{"compound": "Zn₂CuRu", "space_group": "Fm3̄m, cubic", "method": "PBEsol+DMFT", "theoretical VBM–CBM gap [eV]": 0.00}
{"compound": "Ni₂Ba₃O₆", "space_group": "I4/mmm, tetragonal", "method": "LDA", "theoretical VBM–CBM gap [eV]": 0.00}
{"compound": "CuPd₈", "space_group": "I4/mmm, tetragonal", "method": "PBEsol", "average volume per atom [Å3/atom]": 14.2}
{"compound": "PtHf₃S₂Se₆", "space_group": "P2/m, monoclinic", "system": "under uniaxial strain of +0.5% in the [010] direction", "method": "r2SCAN50", "theoretical direct band gap [eV]": 3.170}
{"compound": "IrFeYSi₂", "space_group": "I4̄m2, tetragonal", "system": "-1% biaxial strain parallel to (001)", "method": "HSE06", "theoretical VBM–CBM gap [eV]": 0.00}
{"compound": "ordered Cu₂Zn₀.₅Hg₀.₅SnSe₃Te", "space_group": "Cm, monoclinic", "system": "under uniaxial strain of -1.5% in the [010] direction", "method": "r2SCAN", "theoretical VBM–CBM gap [eV]": 0.00}
{"compound": "SnCoCuAg", "space_group": "Pmmm, orthorhombic", "system": "[010]–[100] shear strain: +4.5%", "method": "HSE06", "theoretical VBM–CBM gap [eV]": 0.00}
{"compound": "ordered In₀.₅Al₀.₅P", "space_group": "P4̄m2, tetragonal", "system": "uniaxially strained by +3% along [001], zero transverse strain", "method": "rev-vdW-DF2", "theoretical direct band gap [eV]": 1.449, "experimental value": "In0.5Al0.5P (alloy, F-43m): smallest direct gap 2.61 eV (film, 6e+17 carriers per cm³, p-type cladding layer in laser structure, photoreflectance)"}
{"compound": "CuPdAsO", "space_group": "P4/nmm, tetragonal", "system": "+1.5% biaxial strain parallel to (001)", "method": "r2SCAN", "average volume per atom [Å3/atom]": 16.7}
{"compound": "Sc₆SeTe₈", "space_group": "P3m1, trigonal", "system": "-1% biaxial strain parallel to (0001)", "method": "r2SCAN+rVV10", "elastic strain energy [meV atom⁻¹]": 1.885, "mean in-plane stress σ∥ (positive = tensile) [GPa]": -0.969}
{"compound": "TaSe5", "space_group": "Cmcm", "system": "+1% biaxial strain in the (100) plane, other dimensions held", "method": "HSEsol", "near-Fermi-level density of states (DOS, window half-width ≈ 0.4 eV) [states/eV per atom]": 0.264}
{"compound": "C5FeS5", "space_group": "C2/c", "system": "at 2 GPa", "method": "rVV10", "direction-averaged hole mass mh (harmonic mean) [m0]": 1.740}
{"compound": "TaAg", "space_group": "Cmme", "method": "OFR2", "near-Fermi-level density of states (DOS, window half-width ≈ 0.2 eV) [states/eV per atom]": 0.700, "Fermi-surface average of vF [10⁵ m/s]": 4.544}
{"compound": "Al₄GaN₂As₃", "space_group": "I4̄m2, tetragonal", "method": "r2SCAN", "single-crystal elastic constant C44 [GPa]": 75.05, "polycrystalline Poisson's ratio ν (Hill average)": 0.266, "hardness (Vickers, empirical estimate) [GPa]": 8.862, "longitudinal sound velocity vl (polycrystalline) [km/s]": 6.587, "transverse sound velocity vt of the polycrystalline aggregate [km/s]": 3.719, "elastic Debye temperature θD [K]": 480.5}
{"compound": "AuPd₅", "space_group": "C2/m, monoclinic", "method": "PET-OMat-S (machine-learned potential)", "remark": "without LO-TO splitting", "top zone-centre optical mode [cm^-1]": 202}
{"compound": "CsCaSbCl6", "space_group": "P312", "system": "+1% biaxial strain in the (0001) plane", "method": "optB88-vdW", "average volume per atom [Å3/atom]": 35.0}
{"compound": "Fe₂Te₃O₁₂", "space_group": "P2₁/c, monoclinic", "method": "HSE06", "remark": "not the ground state; doubtful", "direction-averaged hole mass mh (harmonic mean) [m0]": 2.976}
{"compound": "Ag₃Ni₂Y₃", "space_group": "P6̄2m, hexagonal", "system": "+1% biaxial strain parallel to (0001)", "method": "r2SCAN", "theoretical VBM–CBM gap [eV]": 0.00}
{"compound": "CuCoTa₂", "space_group": "I4/mmm, tetragonal", "method": "PBEsol", "average volume per atom [Å3/atom]": 14.2}
{"compound": "Hf2V3Rh", "space_group": "R-3m", "system": "+1% biaxial strain in the (0001) plane, other dimensions held", "method": "r2SCAN", "near-Fermi-level density of states (DOS, window half-width ≈ 0.2 eV) [states/eV per atom]": 0.533, "elastic strain energy [meV atom⁻¹]": 3.818, "mean in-plane stress σ∥ (positive = tensile) [GPa]": 3.711}
{"compound": "HfSnPt3Se10", "space_group": "P3m1", "method": "optB88-vdW", "remark": "doubtful: it includes the strain energy of another functional's geometry", "enthalpy of formation [eV per atom]": -0.56}
{"compound": "CrMn2", "space_group": "Fd-3m", "method": "PBEsol", "enthalpy of formation [eV per atom]": 0.08}
{"compound": "Zr6FeMg5", "space_group": "Immm", "method": "PET-OMat-S (machine-learned potential)", "frequency of the lowest Γ-point optical mode (negative values denote imaginary frequencies) [cm^-1]": 25.57}
{"compound": "PdTcO₄", "space_group": "P2₁/c, monoclinic", "method": "TASK", "near-Fermi-level density of states (DOS, window half-width ≈ 0.4 eV) [states/eV per atom]": 0.478}
{"compound": "GaNi₂S₃", "space_group": "Cc, monoclinic", "method": "PET-OMat-S (machine-learned potential)", "average volume per atom [Å3/atom]": 17.4}
{"compound": "V₂NbSi", "space_group": "Ama2, orthorhombic", "system": "-0.5% biaxial strain parallel to (100)", "method": "PET-MAD-S 1.6 (machine-learned potential)", "elastic strain energy [meV atom⁻¹]": 0.724, "mean in-plane stress σ∥ (positive = tensile) [GPa]": -1.617}
{"compound": "ZrHf₅Se₃", "space_group": "R3, rhombohedral", "method": "rVV10", "average volume per atom [Å3/atom]": 21.8}
{"compound": "ordered Hf₀.₇₅Zr₀.₂₅O₂", "space_group": "I4̄2m, tetragonal", "system": "-2% biaxial strain parallel to (001)", "method": "r2SCAN", "remark": "without LO-TO splitting", "top zone-centre optical mode [cm^-1]": 753}
{"compound": "A15 Nb₃Ge", "system": "-1% biaxial strain parallel to (111)", "method": "r2SCAN", "a-axis lattice constant [angstrom]": 5.133, "volumetric mass density [g/cm³]": 8.630, "mean nearest-neighbor separation [angstrom]": 2.642, "experimental value": "unstrained Nb3Ge (β-W type, Pm-3n): density 8.47 g/cm³ (X-ray density); unstrained Nb3Ge (β-W, Pm-3n): a = 5.166 Å"}
{"compound": "MoCuF₆", "space_group": "P3, trigonal", "method": "N12", "remark": "doubtful", "near-Fermi-level density of states (DOS, window half-width ≈ 0.4 eV) [states/eV per atom]": 0.629, "spin polarization near the Fermi level [%]": -35.47, "highest spin moment of any atom [Bohr magnetons]": 1.589}
{"compound": "CrMo3", "space_group": "Fm-3m", "system": "at 5 GPa", "method": "PBEsol", "theoretical VBM–CBM gap [eV]": 0.00}
{"compound": "Cs₂HI", "space_group": "P4/mbm, tetragonal", "system": "+1% biaxial strain parallel to (001)", "method": "PET-OMAD-S+D3(BJ) (machine-learned potential)", "remark": "without LO-TO splitting", "top zone-centre optical mode [cm^-1]": 653}